Crystal  Symmetry  Case  experiment  Method  Remark  Result
BiGaTeO6(10-10)  #149  -  -  GGA-PBEsol  -  surface energy γ 0.9 J/m2
Ti5Si4  #92  -  density 4.25 g/cm³ (tetragonal)  r2SCAN meta-GGA  -  density 4.30 g/cc; energy above the lowest-energy combination of other phases -21 meV per atom; E_coh per atom 5.50 eV per atom; DOS at EF 0.60 per eV per atom
CdMn2O4  #70  -  CdMn2O4 (I41/amd): density 5520 kg/m³  r²SCAN+U  -  density 5.66 g/cc
BaTi2O5(100)  #62  -  -  r2SCAN meta-GGA  -  E_vac − E_VBM 5.0 eV
Fe2Co3Ge  P-3m1  (0001) surface  -  r2SCAN meta-GGA  -  WF 4.6 eV
AgMg2GaS4  I-42m  -  -  TASK  -  calculated min. direct gap minus Eg (TASK mGGA) 0.12 eV
MgBe2Te3  #36  -  -  HSE06 hybrid DFT  -  formation energy from the elements -0.6 eV per atom
Pd4Cu3Al2  I4/mmm  (110) surface  -  r2SCAN meta-GGA  -  WF 4.8 eV
Ca2P2Se6  #148  -  -  HSE06 hybrid DFT  -  calculated band gap 3.2 eV
LaZnGeH  #156  -  -  r²SCAN+rVV10  -  bulk modulus 82 GPa
AgGaCr4S8(100)  #216  -  -  r2SCAN meta-GGA  may be polar  surface energy γ 0.7 J/m2
Ga2SbS4  #126  -  -  r²SCAN+rVV10  -  calculated direct band gap 2.61 eV
Ho2Rh6B  #225  -  -  isotropic Eliashberg theory in r²SCAN  -  superconducting critical temperature Tc (isotropic Migdal–Eliashberg, r2SCAN, with any spin–orbit coupling correction) 0.0 K
Y3Co13B2  #191  -  -  r2SCAN meta-GGA  -  density 7.60 g/cc; energy above the lowest-energy combination of other phases 52 meV per atom; E_coh per atom 4.95 eV per atom; DOS at EF 0.91 per eV per atom
GaAl3N4  #6  -  -  an optimally tuned hybrid (PBE-based)  -  tuned fraction of short-range exact exchange 26.3 %; position variance ⟨r²⟩ − ⟨r⟩² of the tuning Wannier function 1.36 Å²
Nd6C3F2  #12  -  -  HSE06 hybrid DFT  -  atomic volume 20 Å³ per atom
Y2MgGe2  #127  -  -  anisotropic Eliashberg theory in r²SCAN  -  anisotropic Eliashberg Tc (r2SCAN, with any spin-orbit correction) 0.0 K
TmPt7Sb2  I4/mmm  -  -  anisotropic Eliashberg theory in r²SCAN  -  Tc within anisotropic Migdal-Eliashberg theory at the r2SCAN level 0.0 K
VWO4  C2/m  -  -  r²SCAN+U  -  density 6.49 g/cc; energy above the lowest-energy combination of other phases 75 meV per atom
Mo2Si  Fddd  -  -  r2SCAN meta-GGA  -  modulus of rigidity (G) 149 GPa; modulus of elasticity 375 GPa
Ga7AlAs8  F-43m  -  -  Boltzmann equation in r²SCAN  -  r2SCAN Boltzmann-transport lattice thermal conductivity anisotropy (highest/lowest direction) at 300 K 1.00; lattice contribution to the thermal conductivity along the least conducting axis at 300 K, calculated by solving the BTE with the r²SCAN functional 33.20 W/mK; average frequency-normalised phonon linewidth at 300 K (Boltzmann transport, r2SCAN) 0.40 %; BTE-calculated mean phonon thermal conductivity κph at 300 K using the r²SCAN functional 33.20 W/mK
LuZr2N3  Immm  (105) surface  -  r2SCAN meta-GGA  -  surface energy γ 1.9 J/m2
NaCd2InTe4  I-4  -  -  r²SCAN+rVV10  -  formation energy from the elements -0.6 eV per atom
Hf2AlC MAX phase(10-11)  -  -  -  r2SCAN meta-GGA  -  surface energy γ 2.2 J/m2